| formula | symmetry | method | remark | electron effective mass m* [m₀] |
|---|---|---|---|---|
| In6Te5S | Cm | HSE06+D3(BJ) | - | 0.11 |
| CuAuIn2Te4 | I-4 | hybrid DFT (HSE06) | - | 0.05 |
| YInSe3 | R3m | HLE16 | - | 0.26 |
| Sr2CaSnTe4 | P2/m | mTASK | - | 0.32 |
| NaInF2Cl2 | P4/mmm | DFT (r2SCAN) | - | 0.39 |
| CdSc2O4 | P-42m | TASK | - | 0.56 |
| Ca3Mg2Cu2P4 | P-3m1 | PBEsol+SOC | doubtful: the gap is so narrow that the bands may be inverted | 0.47 |
| Sr3BN3 | P4/mmm | TASK | - | 0.40 |
| Na2ZnSiSe2S2 | C2 | hybrid DFT (HSE06) | doubtful: it relaxed to a cell whose proportions differ from the given one's by over 8% | 0.26 |
| BAl3P3As | Pm | optB88-vdW | doubtful | 0.30 |
| BiSbS2Te | P2/m | HSE06+D3(BJ) | - | 0.18 |
| In2NbVO8 | P2 | rMGGAC | - | 2.08 |
| InAl3SbAs3 | P3m1 | DFT (LDA) | - | 0.09 |
| MgMoO4 | C2/c | r2SCAN+D3(BJ) | doubtful | 4.33 |
| LiLuC | F-43m | DFT (r2SCAN) | - | 0.86 |
| InGa4P4Sb | Cm | N12 | - | 0.09 |